DFT results

We ran PBEsol on HSE06 geometries on C_{N}–C_{N} in w-aluminium nitride (charge +3, spin 1/2, about Cs symmetry, nucleus: Al with 4 N at 1.87 to 1.91 Å, 3.8 Å from the atom with the most spin, mean of 2 alike) (remark: the isotropic part lacks core polarization) and found that its ²⁷Al isotropic hyperfine coupling constant is 5.55 MHz and its ²⁷Al anisotropic hyperfine constant b (A∥ = a + 2b) is 0.46 MHz.
When Mg_{Al}–N_{O} in α-aluminum(III) oxide (space group R-3c) (charge +1, spin 1/2, about C1 symmetry, nucleus: Al with 6 O at 1.83 to 1.98 Å, 2.84 Å from the atom with the most spin) is calculated with r²SCAN on HSE06 geometries (remark: the isotropic part lacks core polarization), the ²⁷Al isotropic hyperfine coupling constant is 19.7 MHz and the ²⁷Al anisotropic hyperfine constant b (A∥ = a + 2b) is 2.41 MHz.